Computed values

* the reaction Ir(MeCp)(cod)* → Ir(cyclo[C(CH2)CHCHCHCH])(cod)* + H* on Ir(111) precovered with 5.6 CO per nm², 1.61 nm² cell, cod: 1,5-cyclooctadiene: harmonic transition-state theory on RPBE//rev-vdW-DF2 (remark: may be too fast, as any rise to the separated fragments isn't counted; the reactant is unbound in this method, so this means little) log10 of the forward rate coefficient in s⁻¹ at 200 °C 3.5, log10 of the forward rate coefficient in s⁻¹ at 300 °C 5.1, log10 of the forward rate coefficient in s⁻¹ at 400 °C 6.3
* elementary step H₂* → 2H* on Ru(0001) in the presence of 9.8 NH* per nm², cell cross-section 1.02 nm^2: harmonic transition-state theory on RPBE//rev-vdW-DF2 (remark: the layer rearranges into a higher form than its reference, and a lower one may exist; getting through the layer probably has a higher barrier) log10 of the forward rate coefficient in s⁻¹ at 200 °C 7.1, log10 of the forward rate coefficient in s⁻¹ at 300 °C 7.8, log10 of the forward rate coefficient in s⁻¹ at 400 °C 8.2, lg(k_rev/s⁻¹) at 300 °C, site-normalised, unit coverages 10.3, log10(sr) at 300 °C, with sr the reactive sticking coefficient without blocking by the layer -5.8
* reaction Rh(C2H4)2(acac)* → Rh(CH3C(O)CHC(CH2)O)(C2H4)2* + H* on Rh(111) precovered with 1.3 acac per nm², 1.57 nm² cell, acac: acetylacetonate: harmonic transition-state theory on r2SCAN+rVV10//rev-vdW-DF2 (remark: the same calculation in rev-vdW-DF2 missed its lab check on clean surfaces' barriers; the slab's lower magnetic state isn't used; may be too fast, as any rise to the separated fragments isn't counted) log10 of the forward rate coefficient in s⁻¹ at 200 °C 8.9, log10 of the forward rate coefficient in s⁻¹ at 300 °C 9.6, log10 of the forward rate coefficient in s⁻¹ at 400 °C 10.1
* the reaction MoF6* + Al* → MoF5* + AlF* on Mo(321) precovered with 5.4 Al per nm², 1.11 nm² cell: harmonic transition-state theory on r2SCAN+rVV10//rev-vdW-DF2 (remark: the same calculation in rev-vdW-DF2 missed its lab check on clean surfaces' barriers; a lower minimum lies just before the saddle; may be too fast, as any rise to the separated fragments isn't counted; further bonds break past the saddle) log10 of the site-normalized forward rate constant in s⁻¹ at unit coverages, 200 °C 8.9, log10 of the site-normalized forward rate constant in s⁻¹ at unit coverages, 300 °C 9.7, log10 of the site-normalized forward rate constant in s⁻¹ at unit coverages, 400 °C 10.2